Relaxed structures from a DFT study of Co on Al's site at the threading edge (a-type) dislocation in AlN (P63mc)

They can include metastable forms and reference structures, such as a clean host or a free molecule. Learned potentials proposed many of the starting structures, and made any amorphous part.

The defect in the dipole's cell (Al339CoN340, charge -1, net moment 3 μB), relaxed in r2SCAN:
680
Lattice="26.4386 0 -0.0002 1.6211 26.9622 -0.0001 0 0 9.9566" pbc="T T T"
Co 24.008 21.822 0.03
N 8.978 9.059 1.824
N 22.182 16.228 1.835
N 20.885 19.119 1.849
N 23.462 19.122 1.84
N 18.918 0.206 1.899
N 22.191 0.178 1.898
N 15.623 0.342 1.899
N 25.491 0.268 1.9
N 2.377 0.428 1.898
N 12.301 0.537 1.899
N 5.703 0.592 1.9
N 9.001 0.65 1.901
N 20.571 2.83 1.896
N 23.812 2.846 1.896
N 0.647 2.945 1.898
N 17.325 2.902 1.897
N 3.964 3.108 1.9
N 14.036 3.057 1.9
N 7.328 3.305 1.903
N 10.683 3.277 1.902
N 19.008 5.52 1.894
N 22.191 5.487 1.893
N 25.382 5.534 1.895
N 15.804 5.632 1.899
N 2.17 5.66 1.9
N 12.53 5.837 1.907
N 5.467 5.875 1.908
N 8.981 6.246 1.933
N 20.658 8.188 1.884
N 23.724 8.192 1.884
N 17.612 8.28 1.884
N 26.777 8.293 1.885
N 3.333 8.482 1.882
N 14.622 8.458 1.882
N 11.747 8.73 1.86
N 6.202 8.767 1.858
N 19.206 10.949 1.875
N 22.189 10.885 1.874
N 25.173 10.955 1.876
N 1.677 11.147 1.879
N 16.265 11.133 1.878
N 4.582 11.39 1.874
N 13.363 11.368 1.874
N 7.481 11.627 1.86
N 10.474 11.617 1.861
N 20.711 13.603 1.862
N 23.661 13.605 1.863
N 17.799 13.807 1.872
N 26.573 13.813 1.875
N 3.047 14.045 1.878
N 14.892 14.036 1.876
N 5.978 14.247 1.873
N 11.968 14.24 1.873
N 8.975 14.313 1.871
N 19.32 16.459 1.859
N 25.043 16.462 1.865
N 1.506 16.706 1.878
N 16.425 16.71 1.873
N 4.456 16.892 1.878
N 13.483 16.893 1.876
N 7.461 16.988 1.878
N 10.485 16.988 1.877
N 18.06 19.367 1.865
N 26.296 19.354 1.879
N 2.837 19.523 1.88
N 15.093 19.537 1.877
N 5.891 19.634 1.883
N 12.052 19.643 1.881
N 8.974 19.676 1.883
N 20.38 21.854 1.9
N 17.023 22.084 1.893
N 27.337 22.053 1.902
N 4.165 22.214 1.894
N 13.778 22.244 1.89
N 7.38 22.306 1.891
N 10.576 22.318 1.89
N 22.167 24.47 1.905
N 25.506 24.543 1.906
N 18.84 24.587 1.898
N 2.411 24.724 1.898
N 15.514 24.788 1.895
N 5.714 24.879 1.896
N 12.234 24.928 1.895
N 8.981 24.958 1.896
N 23.922 21.816 2.032
Al 22.175 17.967 2.437
Al 22.2 20.673 2.375
Al 18.63 21.107 2.438
Al 18.936 2.007 2.475
Al 22.192 1.978 2.475
Al 15.657 2.143 2.475
Al 25.464 2.063 2.477
Al 2.333 2.219 2.478
Al 12.332 2.344 2.476
Al 5.672 2.395 2.477
Al 9.002 2.466 2.476
Al 20.592 4.625 2.478
Al 23.794 4.64 2.478
Al 0.581 4.736 2.48
Al 17.384 4.698 2.478
Al 3.856 4.896 2.482
Al 14.134 4.851 2.481
Al 7.227 5.1 2.498
Al 10.796 5.067 2.505
Al 19.105 7.315 2.481
Al 22.192 7.281 2.48
Al 25.282 7.329 2.482
Al 16.05 7.426 2.484
Al 1.908 7.451 2.485
Al 4.899 7.64 2.486
Al 13.059 7.608 2.486
Al 7.713 7.942 2.495
Al 10.223 7.913 2.491
Al 20.68 9.979 2.478
Al 23.7 9.983 2.479
Al 17.682 10.075 2.48
Al 26.7 10.088 2.481
Al 3.211 10.281 2.48
Al 14.736 10.259 2.479
Al 6.109 10.541 2.477
Al 11.835 10.512 2.475
Al 8.975 10.759 2.475
Al 19.205 12.734 2.474
Al 22.187 12.664 2.473
Al 25.169 12.74 2.476
Al 1.657 12.946 2.477
Al 16.28 12.934 2.475
Al 4.571 13.179 2.478
Al 13.37 13.162 2.476
Al 7.491 13.379 2.479
Al 10.456 13.371 2.479
Al 20.698 15.371 2.466
Al 23.668 15.372 2.469
Al 17.805 15.603 2.47
Al 26.561 15.609 2.473
Al 3.032 15.841 2.477
Al 14.902 15.835 2.474
Al 5.98 16.024 2.479
Al 11.961 16.018 2.478
Al 8.973 16.086 2.479
Al 19.409 18.252 2.454
Al 24.942 18.253 2.459
Al 1.395 18.505 2.475
Al 16.529 18.51 2.469
Al 4.389 18.68 2.476
Al 13.547 18.681 2.474
Al 7.441 18.771 2.477
Al 10.505 18.771 2.476
Al 25.717 21.094 2.454
Al 2.577 21.298 2.467
Al 15.353 21.314 2.463
Al 5.794 21.418 2.472
Al 12.155 21.428 2.47
Al 8.979 21.462 2.473
Al 20.489 23.645 2.454
Al 23.847 23.63 2.469
Al 27.216 23.833 2.469
Al 17.136 23.872 2.464
Al 4.093 23.998 2.472
Al 13.845 24.034 2.47
Al 7.361 24.096 2.473
Al 10.6 24.109 2.473
Al 22.172 26.282 2.469
Al 25.474 26.344 2.471
Al 18.873 26.391 2.47
Al 2.364 26.511 2.475
Al 15.551 26.587 2.471
Al 5.687 26.672 2.474
Al 12.252 26.729 2.473
Al 8.981 26.758 2.474
N 7.683 7.848 4.346
N 10.256 7.827 4.346
N 8.973 10.729 4.333
N 20.684 15.335 4.342
N 23.681 15.337 4.345
N 22.183 17.898 4.298
N 19.396 18.209 4.333
N 24.948 18.215 4.343
N 18.934 2.032 4.387
N 22.193 2.005 4.386
N 25.468 2.093 4.386
N 15.652 2.169 4.388
N 2.337 2.251 4.388
N 5.677 2.425 4.392
N 12.324 2.372 4.392
N 9.001 2.49 4.393
N 20.593 4.641 4.382
N 17.386 4.713 4.384
N 23.795 4.657 4.382
N 0.579 4.756 4.384
N 3.852 4.918 4.389
N 14.135 4.87 4.389
N 7.238 5.13 4.396
N 10.771 5.104 4.396
N 19.109 7.312 4.373
N 22.192 7.282 4.374
N 25.278 7.328 4.373
N 1.893 7.442 4.372
N 16.063 7.415 4.372
N 4.867 7.614 4.366
N 13.089 7.582 4.367
N 20.677 9.967 4.366
N 23.702 9.972 4.367
N 17.675 10.058 4.367
N 26.707 10.072 4.368
N 14.729 10.237 4.368
N 3.216 10.26 4.369
N 6.113 10.511 4.357
N 11.831 10.483 4.359
N 22.186 12.645 4.358
N 19.191 12.711 4.359
N 25.183 12.717 4.361
N 1.673 12.922 4.367
N 16.263 12.909 4.365
N 13.355 13.138 4.365
N 4.585 13.156 4.365
N 10.447 13.35 4.356
N 7.498 13.358 4.356
N 17.79 15.575 4.357
N 26.575 15.582 4.361
N 3.045 15.82 4.368
N 14.889 15.812 4.365
N 5.989 16.009 4.366
N 11.952 16.002 4.365
N 8.972 16.073 4.364
N 1.395 18.485 4.368
N 16.529 18.489 4.363
N 4.391 18.671 4.373
N 13.546 18.671 4.37
N 7.442 18.768 4.373
N 10.505 18.767 4.372
N 22.118 20.704 4.424
N 18.625 21.11 4.383
N 25.734 21.1 4.402
N 2.579 21.307 4.384
N 15.356 21.321 4.381
N 5.795 21.429 4.381
N 12.158 21.436 4.379
N 8.98 21.472 4.38
N 20.486 23.68 4.384
N 23.854 23.684 4.403
N 17.13 23.898 4.383
N 27.223 23.868 4.386
N 4.098 24.025 4.385
N 7.364 24.117 4.384
N 10.6 24.128 4.383
N 13.842 24.055 4.383
N 22.171 26.315 4.389
N 18.867 26.419 4.388
N 25.48 26.384 4.388
N 2.37 26.547 4.387
N 15.543 26.616 4.387
N 5.693 26.703 4.388
N 8.983 26.783 4.387
N 12.248 26.754 4.387
Al 12.543 5.842 4.942
Al 5.45 5.883 4.941
Al 8.976 6.3 4.864
Al 8.976 9 4.944
Al 20.924 19.04 4.948
Al 18.921 0.223 4.962
Al 22.193 0.198 4.964
Al 25.489 0.294 4.964
Al 15.624 0.363 4.961
Al 2.375 0.455 4.964
Al 5.702 0.615 4.962
Al 12.3 0.558 4.96
Al 9 0.668 4.96
Al 20.572 2.845 4.964
Al 17.327 2.919 4.963
Al 23.812 2.864 4.964
Al 0.644 2.968 4.963
Al 3.961 3.132 4.961
Al 14.037 3.078 4.96
Al 7.327 3.328 4.955
Al 10.683 3.303 4.954
Al 19.013 5.527 4.963
Al 22.191 5.496 4.964
Al 25.377 5.545 4.963
Al 15.816 5.638 4.959
Al 2.158 5.67 4.959
Al 20.659 8.186 4.966
Al 23.723 8.191 4.966
Al 17.615 8.272 4.966
Al 26.773 8.287 4.967
Al 14.629 8.441 4.967
Al 3.325 8.467 4.967
Al 6.205 8.73 4.958
Al 11.744 8.695 4.958
Al 19.2 10.937 4.966
Al 22.189 10.876 4.966
Al 25.179 10.944 4.967
Al 1.685 11.131 4.967
Al 16.257 11.115 4.966
Al 13.352 11.346 4.965
Al 4.592 11.368 4.966
Al 7.49 11.599 4.964
Al 10.462 11.588 4.963
Al 20.704 13.588 4.964
Al 23.667 13.59 4.965
Al 17.788 13.789 4.962
Al 26.584 13.797 4.965
Al 3.059 14.027 4.966
Al 14.879 14.016 4.964
Al 5.989 14.229 4.967
Al 11.955 14.221 4.966
Al 8.974 14.299 4.966
Al 22.182 16.206 4.955
Al 19.32 16.438 4.955
Al 25.043 16.441 4.961
Al 1.507 16.692 4.967
Al 16.423 16.691 4.962
Al 4.459 16.88 4.969
Al 13.479 16.878 4.967
Al 7.462 16.98 4.969
Al 10.483 16.979 4.968
Al 23.427 19.032 4.993
Al 18.098 19.342 4.963
Al 26.261 19.333 4.971
Al 2.818 19.517 4.972
Al 15.112 19.527 4.967
Al 5.883 19.634 4.97
Al 12.059 19.64 4.968
Al 8.974 19.677 4.968
Al 20.39 21.872 4.966
Al 23.987 21.886 4.994
Al 17.037 22.098 4.958
Al 27.329 22.074 4.968
Al 4.156 22.229 4.966
Al 7.377 22.319 4.966
Al 10.578 22.329 4.965
Al 13.786 22.255 4.963
Al 22.172 24.491 4.967
Al 18.845 24.603 4.96
Al 25.509 24.575 4.971
Al 2.406 24.749 4.966
Al 15.517 24.807 4.961
Al 5.712 24.9 4.965
Al 12.236 24.945 4.962
Al 8.981 24.976 4.963
N 11.747 8.73 6.838
N 6.202 8.767 6.836
N 8.978 9.059 6.802
N 7.481 11.627 6.838
N 10.474 11.617 6.839
N 20.711 13.603 6.84
N 23.661 13.606 6.842
N 8.975 14.313 6.85
N 22.181 16.229 6.814
N 19.319 16.458 6.837
N 25.042 16.464 6.843
N 20.877 19.102 6.8
N 23.457 19.124 6.841
N 26.298 19.348 6.843
N 18.057 19.366 6.844
N 18.92 0.204 6.876
N 22.192 0.176 6.879
N 15.624 0.341 6.877
N 25.492 0.27 6.877
N 2.377 0.429 6.876
N 12.301 0.537 6.877
N 5.703 0.592 6.878
N 9.001 0.65 6.879
N 20.571 2.83 6.874
N 23.812 2.846 6.875
N 0.647 2.946 6.876
N 17.325 2.902 6.875
N 3.964 3.109 6.878
N 14.036 3.057 6.878
N 7.328 3.305 6.881
N 10.684 3.277 6.88
N 19.008 5.519 6.872
N 22.19 5.487 6.871
N 25.382 5.534 6.873
N 15.804 5.631 6.877
N 2.17 5.66 6.878
N 12.531 5.837 6.885
N 5.467 5.876 6.886
N 8.981 6.246 6.911
N 20.658 8.188 6.862
N 23.724 8.192 6.863
N 17.612 8.28 6.863
N 26.777 8.293 6.864
N 3.333 8.482 6.86
N 14.622 8.457 6.86
N 19.206 10.949 6.853
N 22.189 10.885 6.852
N 25.173 10.955 6.854
N 1.677 11.147 6.858
N 16.265 11.133 6.857
N 4.582 11.39 6.852
N 13.363 11.368 6.852
N 17.799 13.806 6.85
N 26.573 13.814 6.853
N 3.047 14.045 6.855
N 14.892 14.036 6.854
N 5.978 14.247 6.851
N 11.968 14.24 6.851
N 1.507 16.706 6.854
N 16.424 16.709 6.852
N 4.456 16.892 6.857
N 13.483 16.893 6.855
N 7.461 16.988 6.856
N 10.485 16.988 6.856
N 2.837 19.523 6.859
N 15.092 19.537 6.855
N 5.891 19.634 6.861
N 12.052 19.643 6.859
N 8.974 19.676 6.861
N 20.375 21.848 6.863
N 23.968 21.843 6.884
N 17.02 22.085 6.866
N 27.35 22.057 6.866
N 4.167 22.214 6.869
N 13.777 22.244 6.867
N 7.381 22.307 6.869
N 10.576 22.318 6.868
N 22.163 24.466 6.878
N 25.519 24.55 6.879
N 18.84 24.583 6.876
N 2.414 24.725 6.875
N 15.514 24.788 6.873
N 5.715 24.879 6.874
N 12.234 24.928 6.873
N 8.981 24.958 6.874
Al 20.697 15.37 7.446
Al 23.668 15.373 7.449
Al 17.804 15.602 7.449
Al 22.173 17.963 7.431
Al 19.402 18.248 7.435
Al 24.945 18.256 7.448
Al 16.526 18.509 7.449
Al 22.058 20.652 7.371
Al 18.61 21.107 7.426
Al 25.746 21.09 7.444
Al 2.583 21.299 7.448
Al 15.35 21.314 7.441
Al 12.155 21.428 7.449
Al 20.489 23.644 7.442
Al 17.134 23.872 7.444
Al 13.844 24.034 7.448
Al 18.874 26.389 7.449
Al 15.551 26.587 7.45
Al 18.937 2.006 7.454
Al 22.192 1.978 7.455
Al 15.657 2.142 7.454
Al 25.465 2.064 7.456
Al 2.333 2.22 7.456
Al 12.332 2.344 7.455
Al 5.672 2.396 7.455
Al 9.002 2.466 7.455
Al 20.592 4.625 7.457
Al 23.794 4.64 7.457
Al 0.582 4.737 7.458
Al 17.384 4.697 7.457
Al 3.856 4.896 7.46
Al 14.134 4.851 7.459
Al 7.227 5.1 7.476
Al 10.796 5.067 7.483
Al 19.105 7.314 7.459
Al 22.192 7.281 7.459
Al 25.282 7.329 7.46
Al 16.05 7.425 7.462
Al 1.908 7.451 7.463
Al 4.899 7.64 7.465
Al 13.059 7.608 7.464
Al 7.713 7.942 7.473
Al 10.223 7.913 7.469
Al 20.68 9.979 7.457
Al 23.7 9.983 7.457
Al 17.682 10.075 7.458
Al 26.7 10.088 7.459
Al 3.211 10.281 7.458
Al 14.736 10.259 7.457
Al 6.109 10.541 7.455
Al 11.835 10.512 7.454
Al 8.975 10.759 7.453
Al 19.205 12.734 7.453
Al 22.187 12.664 7.452
Al 25.169 12.741 7.455
Al 1.657 12.946 7.455
Al 16.28 12.933 7.453
Al 4.571 13.179 7.456
Al 13.37 13.161 7.454
Al 7.491 13.379 7.458
Al 10.456 13.371 7.457
Al 26.561 15.61 7.453
Al 3.032 15.841 7.455
Al 14.902 15.834 7.453
Al 5.98 16.024 7.458
Al 11.961 16.018 7.456
Al 8.973 16.086 7.457
Al 1.395 18.504 7.454
Al 4.39 18.679 7.455
Al 13.546 18.681 7.453
Al 7.441 18.771 7.455
Al 10.505 18.771 7.454
Al 5.796 21.418 7.45
Al 8.979 21.462 7.451
Al 23.856 23.629 7.466
Al 27.222 23.833 7.452
Al 4.094 23.998 7.451
Al 7.361 24.096 7.451
Al 10.6 24.11 7.451
Al 22.172 26.278 7.455
Al 25.478 26.345 7.457
Al 2.365 26.512 7.454
Al 5.688 26.672 7.452
Al 12.252 26.729 7.451
Al 8.981 26.758 7.452
N 4.867 7.614 9.344
N 13.089 7.582 9.345
N 7.683 7.848 9.324
N 10.256 7.827 9.324
N 20.677 9.968 9.345
N 23.702 9.972 9.345
N 17.676 10.058 9.346
N 26.707 10.072 9.346
N 14.729 10.237 9.346
N 3.216 10.259 9.347
N 6.114 10.51 9.335
N 11.831 10.483 9.337
N 8.974 10.729 9.311
N 22.187 12.645 9.336
N 19.192 12.712 9.338
N 25.183 12.717 9.339
N 1.673 12.922 9.345
N 16.263 12.908 9.343
N 13.355 13.137 9.343
N 4.586 13.154 9.343
N 10.447 13.35 9.334
N 7.499 13.358 9.334
N 20.688 15.339 9.321
N 23.682 15.338 9.323
N 17.79 15.574 9.336
N 26.575 15.582 9.34
N 3.048 15.815 9.346
N 14.889 15.812 9.344
N 5.99 16.008 9.344
N 11.952 16.002 9.343
N 8.973 16.073 9.343
N 22.191 17.907 9.287
N 19.394 18.207 9.313
N 24.958 18.219 9.325
N 1.411 18.472 9.347
N 16.525 18.488 9.342
N 13.545 18.671 9.348
N 10.505 18.767 9.35
N 25.863 21.062 9.344
N 18.932 2.034 9.365
N 22.193 2.005 9.365
N 25.47 2.095 9.365
N 15.651 2.169 9.366
N 2.337 2.252 9.366
N 5.677 2.425 9.371
N 12.323 2.372 9.37
N 9.001 2.49 9.371
N 20.593 4.64 9.36
N 17.385 4.713 9.362
N 23.795 4.657 9.36
N 0.579 4.756 9.362
N 3.852 4.919 9.367
N 14.135 4.87 9.367
N 7.238 5.13 9.375
N 10.771 5.104 9.374
N 19.109 7.313 9.351
N 22.192 7.282 9.352
N 25.278 7.328 9.352
N 1.893 7.443 9.35
N 16.063 7.416 9.35
N 4.398 18.67 9.351
N 7.444 18.767 9.351
N 21.886 20.659 9.353
N 18.596 21.114 9.362
N 2.603 21.309 9.365
N 15.35 21.322 9.359
N 5.802 21.429 9.36
N 12.156 21.436 9.358
N 8.982 21.472 9.358
N 20.481 23.675 9.365
N 23.857 23.752 9.357
N 17.126 23.899 9.362
N 27.231 23.868 9.368
N 4.102 24.026 9.364
N 7.365 24.118 9.362
N 10.6 24.128 9.361
N 13.841 24.055 9.361
N 22.162 26.321 9.371
N 18.865 26.419 9.366
N 25.488 26.39 9.371
N 2.373 26.549 9.366
N 15.542 26.616 9.365
N 5.694 26.704 9.366
N 8.983 26.784 9.366
N 12.248 26.754 9.365
Al 8.976 6.3 9.842
Al 18.919 0.224 9.94
Al 22.193 0.193 9.939
Al 25.491 0.294 9.942
Al 15.624 0.362 9.939
Al 2.376 0.456 9.942
Al 5.703 0.615 9.94
Al 12.3 0.559 9.939
Al 9 0.669 9.939
Al 20.572 2.844 9.941
Al 17.326 2.919 9.941
Al 23.812 2.862 9.942
Al 0.645 2.968 9.942
Al 3.961 3.133 9.939
Al 14.037 3.078 9.938
Al 7.327 3.328 9.933
Al 10.683 3.303 9.932
Al 19.013 5.527 9.941
Al 22.191 5.495 9.942
Al 25.377 5.544 9.941
Al 15.815 5.639 9.937
Al 2.158 5.67 9.937
Al 12.543 5.842 9.92
Al 5.45 5.883 9.919
Al 20.659 8.186 9.944
Al 23.723 8.191 9.944
Al 17.616 8.272 9.945
Al 26.773 8.287 9.945
Al 14.629 8.441 9.945
Al 3.325 8.467 9.945
Al 6.205 8.73 9.937
Al 11.744 8.695 9.936
Al 8.976 9 9.923
Al 19.2 10.938 9.945
Al 22.189 10.877 9.945
Al 25.179 10.944 9.946
Al 1.685 11.13 9.945
Al 16.257 11.115 9.944
Al 13.352 11.346 9.943
Al 4.592 11.367 9.944
Al 7.49 11.599 9.942
Al 10.462 11.588 9.942
Al 20.705 13.59 9.942
Al 23.668 13.591 9.943
Al 17.788 13.788 9.941
Al 26.584 13.797 9.943
Al 3.06 14.025 9.945
Al 14.879 14.016 9.942
Al 5.99 14.229 9.945
Al 11.955 14.221 9.945
Al 8.974 14.299 9.944
Al 22.187 16.214 9.934
Al 19.32 16.439 9.934
Al 25.043 16.447 9.938
Al 1.512 16.687 9.946
Al 16.423 16.691 9.94
Al 4.46 16.879 9.947
Al 13.479 16.878 9.945
Al 7.462 16.98 9.947
Al 10.483 16.979 9.946
Al 20.917 19.049 9.938
Al 23.438 19.087 9.937
Al 18.094 19.344 9.939
Al 26.284 19.331 9.948
Al 2.826 19.517 9.948
Al 15.11 19.528 9.945
Al 5.887 19.635 9.948
Al 12.059 19.641 9.946
Al 8.975 19.677 9.947
Al 20.395 21.849 9.947
Al 17.032 22.098 9.94
Al 27.347 22.068 9.946
Al 4.165 22.23 9.946
Al 7.38 22.32 9.944
Al 10.578 22.33 9.943
Al 13.783 22.256 9.942
Al 22.183 24.482 9.938
Al 18.848 24.599 9.938
Al 25.496 24.566 9.941
Al 2.407 24.75 9.943
Al 15.517 24.808 9.939
Al 5.713 24.902 9.943
Al 12.235 24.945 9.94
Al 8.981 24.977 9.942
